First-principles data

| crystal | symmetry | system | theory | calculated band gap E_g [eV] | experimental value |
|---|---|---|---|---|---|
| CaAg2 | Imma, No. 74 | +3% biaxial strain in the (010) plane | HISS | 0.00 | - |
| K4H3F | I4/mmm, No. 139 | - | r²SCAN | 4.14 | - |
| MgRuRhSi | F-43m, No. 216 | - | SCAN | 0.00 | - |
| NiAlGe | F-43m | - | AM05 | 0.00 | - |
| Cs2SrF4 | I4/mmm, No. 139 | at 2 GPa | DSH | 11.40 | - |
| ReSi | P213, No. 198 | - | HSEsol | 0.00 | band gap = 0 eV (FeSi type, a metal, no gap) |
| Mg2CuN2 | C2/m | - | PBEsol+DMFT | 0.56 | - |
| KAuC2 | P4/mmm, No. 123 | - | DD-r2SCANH | 3.59 | - |
| osbornite (TiN) | - | +3.6% shear strain between [001] and [110] | PBEsol | 0.00 | unstrained TiN (rock-salt (B1), Fm-3m): band gap = 0 eV (a metal, no gap) |
| Pb2SnI6 | C2/m, No. 12 | - | rVV10 | 1.80 | - |
| Ba2SiSe4 | P21/m | - | r2SCAN+D3(BJ)-ATM | 2.83 | - |
| K2OsO2Cl4 | I4/mmm, No. 139 | - | PBEsol | 1.53 | - |
| BaSrZnP2 | Cmc21, No. 36 | - | mBEEF | 1.19 | - |
| Au2Sn3In | P-6m2, No. 187 | - | r²SCAN | 0.00 | - |
| MgCdZn5Se7 | R3m, No. 160 | - | PBEsol | 1.03 | - |
| TaNbN | P31m, No. 157 | - | HSE06 | 0.00 | - |
| Y2Zn2AsSbO2 | P4mm, No. 99 | - | HSE06 | 1.21 | - |
| Ca5NbO6 | C2/m, No. 12 | +2.4% uniaxial strain along [100], other dimensions held | HSE06 | 0.00 | - |
| Zn3TeS2 | I212121, No. 24 | +3% biaxial strain in the (001) plane, other dimensions held | LDA | 0.52 | - |
| CaCuAg | Imma, No. 74 | - | HSE06 | 0.00 | - |
| Sr2Au3Ge | R-3m, No. 166 | +1.5% biaxial strain in the (0001) plane, other dimensions held | r²SCAN | 0.00 | - |
| TiNiAl2 | Cmcm, No. 63 | on the lattice of ScNiAl2 | PBEsol | 0.00 | - |
| Fe2CuAl3 | P4/mmm, No. 123 | -0.75% uniaxial strain along [110] | TM | 0.00 | - |
| YZn2SbO6 | R3, No. 146 | - | r²SCAN | 3.09 | - |
| MgGeAs2 | I-42d, No. 122 | at 2 GPa | GW (G0W0 from HSE06) | 1.97 | - |
| B2PAs | P-4m2, No. 115 | at 4 GPa | DSH | 1.82 | - |
| KIrS2 | P-3m1 | - | TPSS | 1.44 | - |
| HfTaGe | I4/mmm | - | HSE06 | 0.00 | - |
| HfSnO4 | Cmmm, No. 65 | at 6 GPa | HSE06 | 4.38 | - |
| CuZn2BS4 | I-4, No. 82 | - | HSEsol | 3.12 | - |
| Ca4AgZn | P4/mmm, No. 123 | - | HSEsol | 0.00 | - |
| TiRu3 | P63/mmc | - | MS0 | 0.00 | - |